Calculated properties

According to r2SCAN meta-GGA, Mo substituting for Al at the Σ3 (112)[1-10] symmetric tilt grain boundary in L12 Al3Sc (0.61 solute atoms per nm²) has a min. Mo-Al interatomic distance, d_min of 2.61 angstrom, a min. Mo-Sc interatomic distance, d_min of 3.03 angstrom, a net Bader charge of the Mo solute atom of -1.73 e and a GB expansion along the plane normal, referenced to the clean GB of 0.02 angstrom.